Computed values

We ran r2SCAN on HgO8W2Zn3 (No. 1) and found that its formation energy from the elements is -1.74 eV atom⁻¹.
When Br6CdCs2Sn (No. 225) is calculated with HSE06, the theoretical Eg is 1.92 eV.